amorphous InGaO_x (In/Ga = 2/1), O atom (bonded to 3 In; 3.07 Å from the defect) at interstitial H (charge +1; as a hydroxyl; nearest metals In at 2.5 Å, In at 2.5 Å, In at 2.6 Å, In at 2.9 Å and Ga at 3.0 Å) by r²SCAN (remark: such values missed their lab check; a learned potential made the glass) → quadrupole coupling C_Q of ¹⁷O 2.71 MHz, field-gradient asymmetry η 0.70